1. (001) LiY2I3 surface [I4/mmm, tetragonal], against: water: band alignment in G0W0 (on r2SCAN's bands) ionisation energy by G0W0 4.56 eV, electron affinity by G0W0 3.31 eV, margin for making hydrogen at pH 7 by G0W0 0.71 eV, margin for making oxygen at pH 7 by G0W0 -0.69 eV, limiting margin for splitting neutral water by G0W0 -0.69 eV
2. (001) V2O5·3H2O surface [P1, triclinic]: band alignment in G0W0 (on r2SCAN's bands) ionisation energy by G0W0 10.60 eV, electron affinity by G0W0 7.30 eV
3. (001) Sr4YBi2AlO12 surface [P-1, triclinic], against: water: band alignment in G0W0 (on r2SCAN's bands) (remark: from the mean of two faces 1.7 eV apart) ionisation energy by G0W0 6.34 eV, electron affinity by G0W0 2.82 eV, margin for making hydrogen at pH 7 by G0W0 1.21 eV, margin for making oxygen at pH 7 by G0W0 1.08 eV, limiting margin for splitting neutral water by G0W0 at the most stable face 1.08 eV
4. HfRe2N6 [C2/c], (010) surface: band alignment in G0W0 (on r2SCAN's bands) (remark: a learned potential puts a cut that couldn't be used 0.29 J/m² lower) ionisation energy by G0W0 8.01 eV, electron affinity by G0W0 6.14 eV